DFT results

crystal	symmetry	system	functional	result
stishovite (silicon dioxide)	P4_2/mnm	uniaxial strain ∥ [100]: +3%	non-SCC DFTB (tight binding)	ΔE vs. the undeformed cell 7.206 meV atom⁻¹; uniaxial tensile stress (negative in compression) 10.90 GPa
Ti2SiGe	Pmmm	+3% shear strain between [010] and [001]	PET-MAD-S 1.6 (machine-learned potential)	ΔE vs. the undeformed cell 0.211 meV atom⁻¹; shear stress σ_s 0.111 GPa
MgZn3O4	P3m1	+2% uniaxial strain along [0001], other dimensions held	rigid-ion Morse (force field)	ΔE vs. the undeformed cell 2.428 meV atom⁻¹; uniaxial tensile stress (negative in compression) 3.337 GPa
Ruddlesden–Popper Ti2Sr3O7	-	+1% biaxial strain parallel to (001)	rigid-ion Morse (force field)	ΔE vs. the undeformed cell 1.683 meV atom⁻¹; mean in-plane normal stress in the tension-positive convention 2.018 GPa